* GeAs4Te7 (P-3m1): r²SCAN with spin-orbit coupling E_inv (r2SCAN, negative for inverted bands) 0.29 eV
* Sb2Te2S (R-3m): r²SCAN with spin-orbit coupling E_inv (r2SCAN, negative for inverted bands) 0.07 eV
* chalcopyrite MgSnAs2: r²SCAN with spin-orbit coupling E_inv (r2SCAN, negative for inverted bands) 0.97 eV
* Sb3Te2Se (P-3m1): r²SCAN with spin-orbit coupling E_inv (r2SCAN, negative for inverted bands) -0.38 eV